DFT results

HSE06 ΔSCF on r²SCAN+rVV10 geometries gives a W atom (in Cl3HOW; bonded to O and 3 Cl, and to 3 O of the surface) of the adsorbed product of the step O-WCl4* + H2O → O-WCl3(OH)* + HCl (earlier: WCl5 binds at O-H and loses Cl as HCl) on hydroxylated α-Al2O3(0001), with 15.3 bridging OH per nm² (coverage 0.73 per nm²) (remark: not checked against measurements; the product may have lower forms; about the mean of a spin-split line; less sure for a transition metal in a compound) a ΔBE(W 4f7/2) vs. gas-phase WF6 (reference W bonded to 6 F) of -7.35 eV.